Calculated properties

[DFT (LDA)] Sc₃SeTe (P2₁/m), (010) surface, 3.9 Å film: E_vac − EF = 3.16 eV
[r²SCAN+rVV10] Rb₂S₄SnTh (P2/m), point defect Sr_Rb (site 2 of 2), 1 in 8: calculated largest eigenvalue gap in the neighborhood of the Fermi level = 1.150 eV, calculated E_gap (HOMO-LUMO) = 0.000 eV
[r²SCAN+D3(BJ)] HfZrSe3Te (P-3m1), As substituting for Se (site 1 of 3), 1 in 18: average DOS within approximately ±0.4 eV of the Fermi level = 0.188 states/eV per atom
[DFT-PBEsol] GdPtSi, thin (110)-oriented layer, about 7 Å thick, with Ni for the outermost Pt: E_vac − EF = 3.72 eV